Simulation summary

intermetallic Hf$_{4}$FeCu$_{3}$ (P4/mmm) by SevenNet-0 (machine-learned potential) → formation enthalpy -0.2 eV atom⁻¹
intermetallic AuIn (P2$_{1}$/m) by RPA@r2SCAN (remark: doubtful: it includes the strain energy of another functional's geometry) → formation enthalpy -0.2 eV atom⁻¹; vs measured: AuIn (phase not stated): formation enthalpy -10.8 kcal/mol (298.15 K)